Ti3Cu4Ga2 (C2/m) | r²SCAN | stiffness coefficient c46 -21.0 GPa
CrRh4AuGa2 (P4/mmm) | r²SCAN | Cr 3d PDOS per atom integrated over occupied states 4.8 | centroid of the occupied Cr 3d PDOS (EF = 0) -2.22 eV | Rh 4d PDOS per atom integrated over occupied states 8.4 | centroid of the occupied Rh 4d PDOS (EF = 0) -2.41 eV | Au 5d PDOS per atom integrated over occupied states 9.5 | centroid of the occupied Au 5d PDOS (EF = 0) -4.78 eV
Co2RhIr (I-4m2) | r²SCAN | magnetisation μ0M 0.98 T | spin polarization at EF -3 %
Fr3Am2Cl8 (P-1) | r²SCAN+rVV10 | total magnetic moment per atom 1.00 μB per atom
Ag2CrF5 (Immm) | r²SCAN+U shifted to the HSE06 gap | photon energy hν at the 1 per micron onset of direct absorption 4.43 eV | calculated onset–gap separation (E_onset − E_gap) 1.01 eV | photon energy hν at the 10 per micron onset of direct absorption 5.27 eV | direct-transition absorption coefficient α(589 nm) 0.00 per μm | maximum theoretical PV efficiency for a 0.5-micrometer-thick absorber (direct absorption only) 0.1 %
HfZr2Ni4Si4 (Immm) | r²SCAN | real dielectric function ε1(633 nm) 4.0 | imaginary part of the dielectric function at 633 nm 21
Ta6NbMo2 (C2/m) | r²SCAN | Mo quadrupolar coupling constant CQ (absolute value) 1.43 MHz | highest zero-field quadrupole resonance frequency of the Mo nuclei 0.424 MHz
Sc5MgAg3 (P63/mcm) | r²SCAN | mean atomic volume 21.2 A^3/atom
Ag3ReBr2Cl6 (C2/m) | r²SCAN+rVV10 | Ag 4d PDOS per atom integrated over occupied states 9.8 | centroid of the occupied Ag 4d PDOS (EF = 0) -2.73 eV | Re 5d PDOS per atom integrated over occupied states 5.0 | centroid of the occupied Re 5d PDOS (EF = 0) -3.65 eV | Br 4p PDOS per atom integrated over occupied states 5.5 | centroid of the occupied Br 4p PDOS (EF = 0) -2.50 eV
CaNiPd (Imma) | r²SCAN | worst-axis resistivity scaling figure of merit ρ0 × λ 17.1 ×10⁻¹⁶ Ω m² | spin polarisation of the current 9 %
K3ZrS3 (C2/m) | r²SCAN+rVV10 | DOS effective mass md* of the conduction band 0.89 m₀ | effective density of states at the conduction band edge at 300 K 2.1e+19 per cm³ | energy offset of the second conduction band from the first 0.35 eV | mh* 1.6 m₀ | effective hole mass for density of states calculations 3.5 m₀ | effective valence band density of states (300 K) 1.7e+20 per cm³
Ti2Pd9Bi (P4/mmm) | r²SCAN | CIE 1976 lightness 84 | a* value -1 | b* coordinate in CIELAB colour space 2 | C*ab 2
VNiAl2 (P4/mmm) | r²SCAN | total magnetic moment per atom 0.00 μB per atom
La21Mn8C12Sb7 (Fm-3m) | r²SCAN | 5d-projected local density of states at the Fermi level per eV per lanthanum atom 0.62 | 4f-projected local density of states at the Fermi level per eV per lanthanum atom 0.055 | 3d-projected local density of states at the Fermi level per eV per manganese atom 0.69 | 2p-projected local density of states at the Fermi level per eV per carbon atom 0.090 | 5s-projected local density of states at the Fermi level per eV per antimony atom 0.004 | 5p-projected local density of states at the Fermi level per eV per antimony atom 0.042
BaSrZn2O2Se2 (P3m1) | r²SCAN | Ba 5p PDOS per atom integrated over occupied states 5.8 | normalized first moment of the occupied Ba 5p projected density of states about the VBM -11.00 eV | Zn 3d PDOS per atom integrated over occupied states 10 | normalized first moment of the occupied Zn 3d projected density of states about the VBM -5.68 eV | O 2p PDOS per atom integrated over occupied states 5.4 | normalized first moment of the occupied O 2p projected density of states about the VBM -1.50 eV
C16H32N8O4PtS4 (P-1) | r²SCAN+rVV10 | mean net atomic charge of N from Bader analysis -1.32 e | mean net atomic charge of H from Bader analysis 0.16 e | mean net atomic charge of Pt from Bader analysis 0.27 e | mean net atomic charge of C from Bader analysis 0.64 e | mean net atomic charge of O from Bader analysis -1.28 e | mean net atomic charge of S from Bader analysis -0.03 e
Fe3Rh (P4/mmm) | r²SCAN | imaginary part of the interband dielectric function at 3 eV 20 | imaginary part of the interband dielectric function at 5 eV 6.7
TlPbNpBr6 (Cc) | r²SCAN+rVV10 shifted to the HSE06 gap | static refractive index n(0) 2.04 | high-frequency dielectric constant 4.16 | n(589 nm) 2.10 | birefringence in the long-wavelength limit 0.106 | birefringence (λ = 589 nm) 0.124 | νd 23
KHg2 (Imma) | r²SCAN | calculated band-gap energy (incl. SOC) 0.00 eV [expt.: band gap 0 eV (a metal, no gap)]
LiGeSbSe3 (P3m1) | r²SCAN | energy separation ΔE to the next valence band 0.72 eV
LaNiRh (Imma) | r²SCAN | G 32.5 GPa | elastic modulus (E) 89.9 GPa | Poisson's ratio ν 0.38 | mass per unit volume 9.56 g cm⁻³ | bulk modulus under hydrostatic loading 128 GPa | universal anisotropy factor AU 0.60
Ba2GaZrSe5 (Cmc21) | r²SCAN+rVV10 | shortest Ga–Se bond length 2.37 Å | shortest Zr–Se bond length 2.59 Å | shortest Ba–Se bond length 3.23 Å
Pd3Cu2Zn4 (C2/m) | r²SCAN | imaginary part of the interband dielectric function at 3 eV 6.7 | imaginary part of the interband dielectric function at 5 eV 6.3
SmCo9Si4 (I4/mcm) | r²SCAN | total moment (4f moments not included) 10.09 μB per formula unit | magnetization μ₀M without 4f moments 0.69 T | P(EF) in % without 4f magnetic moments 53
Cd3BeSe4 (P-43m) | r²SCAN+rVV10 shifted to the HSE06 gap | static refractive index n(0) 2.47 | high-frequency dielectric constant 6.10 | n(589 nm) 2.76 | photon energy hν at the 1 per micron onset of direct absorption 2.14 eV | calculated onset–gap separation (E_onset − E_gap) 0.02 eV | photon energy hν at the 10 per micron onset of direct absorption 3.30 eV
Ta2W5Mo5 (C2/m) | r²SCAN | imaginary part of the interband dielectric function at 3 eV 24 | imaginary part of the interband dielectric function at 5 eV 22
NpTiS3 (Pnma) | r²SCAN | centroid of the occupied S 3p PDOS (EF = 0) -3.91 eV
Y5RhIn2 (Pbam) | r²SCAN | g(EF) 0.67 per eV per atom
TaGaAl2 (I4/mmm) | r²SCAN | mean net atomic charge of Ta from Bader analysis -0.39 e | mean net atomic charge of Ga from Bader analysis -0.65 e | mean net atomic charge of Al from Bader analysis 0.52 e
CaScAl2 (P4/mmm) | r²SCAN | reflectance at 450 nm 60 % | reflectance at 550 nm 58 % | reflectance at 633 nm 56 % | reflectance at 650 nm 56 %
Ba5Ga5Bi (P-6m2) | r²SCAN | G 21.7 GPa | elastic modulus (E) 53.0 GPa | Poisson's ratio ν 0.22 | mass per unit volume 5.98 g cm⁻³ | bulk modulus under hydrostatic loading 31.7 GPa | universal anisotropy factor AU 0.10
KAu(IO3)4 (C2) | r²SCAN shifted to the HSE06 gap | static refractive index n(0) 2.04 | high-frequency dielectric constant 4.17 | n(589 nm) 2.11 | birefringence in the long-wavelength limit 0.210 | birefringence (λ = 589 nm) 0.240 | νd 20